r²SCAN+rVV10 on rev-vdW-DF2 geometries run on unmodified molybdenum (110), ordered monolayer of the phosphonic acid C8H19O3P (R-PO(OH)2 → RPO3* + H2, R = octyl), 3.58 molecules/nm², 1 per cell (remark: not checked against measurements) finished: reaction energy per molecule (from the uncoated surface and the gas, negative if favourable) = -4.13 eV, work function of the uncoated surface = 4.76 eV
rev-vdW-DF2 run on Al2O3(0001) (α phase, clean surface), ordered monolayer of the thiol C6HF5S (R-SH → RS* + H*, R = pentafluorophenyl, H* on a surface anion), 2.56 molecules/nm², 1 per cell (remark: not checked against measurements) finished: reaction energy per molecule (from the uncoated surface and the gas, negative if favourable) = -1.99 eV, reaction energy per area (from the uncoated surface and the gas, negative if favourable) = -5.1 eV/nm²
optB88-vdW on rev-vdW-DF2 geometries run on HfO2(001) (monoclinic, clean surface), ordered monolayer of the thiol C11H24S (R-SH → RS* + H*, R = undecyl, H* on a surface anion), 3.79 molecules/nm², 1 per cell (remark: not checked against measurements) finished: reaction energy per molecule (from the uncoated surface and the gas, negative if favourable) = -2.77 eV
rev-vdW-DF2 run on pristine (111) face of Cu2O, ordered monolayer of the alcohol C12H26O (R-OH → RO* + H*, R = dodecyl, H* on a surface anion), 3.23 molecules/nm², 1 per cell (remark: not checked against measurements; a non-stoichiometric surface may be more stable; protons moved, so the layer isn't quite the equation's product; includes a rearrangement of the surface) finished: reaction energy per molecule (from the uncoated surface and the gas, negative if favourable) = -2.07 eV, reaction energy per area (from the uncoated surface and the gas, negative if favourable) = -6.7 eV/nm²
rev-vdW-DF2 run on ZrO2(-111) (monoclinic, clean surface), ordered monolayer of the carboxylic acid C13H26O2 (R-COOH → RCOO* + H*, R = dodecyl, H* on a surface anion), 4.51 molecules/nm², 2 per cell (remark: not checked against measurements) finished: reaction energy per molecule (from the uncoated surface and the gas, negative if favourable) = -2.83 eV, reaction energy per area (from the uncoated surface and the gas, negative if favourable) = -12.8 eV/nm²
optB88-vdW on rev-vdW-DF2 geometries run on bare rutile SnO2(110), ordered monolayer of the thiol C8H18S (R-SH → RS* + H*, R = octyl, H* on a surface anion), 2.33 molecules/nm², 1 per cell (remark: not checked against measurements; sensitive to the slab's thickness) finished: reaction energy per molecule (from the uncoated surface and the gas, negative if favourable) = -2.84 eV
rev-vdW-DF2 run on unmodified tungsten (110), ordered monolayer of the phosphonic acid C6H6F9O3P (R-PO(OH)2 → RPO3H* + ½ H2, R = 1H,1H,2H,2H-perfluorohexyl), 2.83 molecules/nm², 1 per cell (remark: not checked against measurements) finished: reaction energy per molecule (from the uncoated surface and the gas, negative if favourable) = -2.85 eV, reaction energy per area (from the uncoated surface and the gas, negative if favourable) = -8.1 eV/nm², work function of the uncoated surface = 5.11 eV
rev-vdW-DF2 run on 2×1 reconstruction of Si(100) with one H at each end of every dimer, ordered monolayer of the alkyne C10H18 (Si-H* + R-C≡CH → Si-CH=CHR*, R = octyl), 3.38 molecules/nm², 2 per cell (remark: not checked against measurements) finished: reaction energy per molecule (from the uncoated surface and the gas, negative if favourable) = -2.62 eV, reaction energy per area (from the uncoated surface and the gas, negative if favourable) = -8.9 eV/nm²
r²SCAN+rVV10 on rev-vdW-DF2 geometries run on unmodified copper (100), ordered monolayer of the carboxylic acid C9H18O2 (R-COOH → RCOO* + ½ H2, R = octyl), 4.51 molecules/nm², 2 per cell (remark: not checked against measurements) finished: reaction energy per molecule (from the uncoated surface and the gas, negative if favourable) = -1.80 eV, work function of the uncoated surface = 4.65 eV
rev-vdW-DF2 run on α-cristobalite SiO2(101) slab with a single-silanol surface coverage of 4.9 per nm², ordered monolayer of the silanetriol C12H25F3O3Si (O-H* + R-Si(OH)3 → O-Si(OH)2R* + H2O, R = 12,12,12-trifluorododecyl), 4.9 molecules/nm², 2 per cell (remark: not checked against measurements; the silanes aren't cross-linked) finished: reaction energy per molecule (from the uncoated surface and the gas, negative if favourable) = -1.56 eV, reaction energy per area (from the uncoated surface and the gas, negative if favourable) = -7.7 eV/nm²
r²SCAN+rVV10 on rev-vdW-DF2 geometries run on bare anatase TiO2(101) slab, ordered monolayer of the carboxylic acid C3H6O2 (R-COOH → RCOO* + H*, R = ethyl, H* on a surface anion), 2.58 molecules/nm², 1 per cell (remark: not checked against measurements) finished: reaction energy per molecule (from the uncoated surface and the gas, negative if favourable) = -1.60 eV
rev-vdW-DF2 run on unmodified gold (111), ordered monolayer of the alkyne C20H38 (R-C≡CH → RCC* + ½ H2, R = octadecyl), 5.49 molecules/nm², 2 per cell (remark: not checked against measurements; without the herringbone reconstruction) finished: reaction energy per molecule (from the uncoated surface and the gas, negative if favourable) = -1.27 eV, reaction energy per area (from the uncoated surface and the gas, negative if favourable) = -7.0 eV/nm², work function of the uncoated surface = 5.47 eV
optB88-vdW on rev-vdW-DF2 geometries run on WO3(001) (monoclinic, clean surface), ordered monolayer of the carboxylic acid C7H6O2 (R-COOH → RCOO* + H*, R = phenyl, H* on a surface anion), 3.69 molecules/nm², 2 per cell (remark: not checked against measurements; protons moved, so the layer isn't quite the equation's product) finished: reaction energy per molecule (from the uncoated surface and the gas, negative if favourable) = -1.77 eV
r²SCAN+rVV10 on rev-vdW-DF2 geometries run on unmodified ruthenium (0001), ordered monolayer of the carboxylic acid C11H5F17O2 (R-COOH → RCOO* + ½ H2, R = 1H,1H,2H,2H-perfluorodecyl), 3.17 molecules/nm², 2 per cell (remark: not checked against measurements) finished: reaction energy per molecule (from the uncoated surface and the gas, negative if favourable) = -2.29 eV, work function of the uncoated surface = 5.17 eV
rev-vdW-DF2 run on pristine (100) face of TiN, ordered monolayer of the sulfonic acid C12H26O3S (R-SO3H → RSO3* + ½ H2, R = dodecyl), 3.2 molecules/nm², 2 per cell (remark: not checked against measurements) finished: reaction energy per molecule (from the uncoated surface and the gas, negative if favourable) = -3.60 eV, reaction energy per area (from the uncoated surface and the gas, negative if favourable) = -11.5 eV/nm², work function of the uncoated surface = 3.18 eV
optB88-vdW on rev-vdW-DF2 geometries run on unmodified tantalum (110), ordered monolayer of the thiol C6H6S (R-SH → RS* + ½ H2, R = phenyl), 3.72 molecules/nm², 2 per cell (remark: not checked against measurements; a packing with broken molecules is lower, so the layer may not last) finished: reaction energy per molecule (from the uncoated surface and the gas, negative if favourable) = -3.13 eV